Computed values

rhombohedral CaSiF6 in R-3
functional: r2SCAN+D3(BJ)-ATM
lowest ω_opt(Γ) (< 0 if imaginary): 111.2 cm-1
average electronic part of the relative permittivity: 1.929
static refractive index n(0) averaged over directions: 1.389
optical anisotropy Δn (n_e − n_o): 0.006

wurtz-stannite Cu2CdSiS4
functional: PBEsol
lowest ω_opt(Γ) (< 0 if imaginary): 49.44 cm-1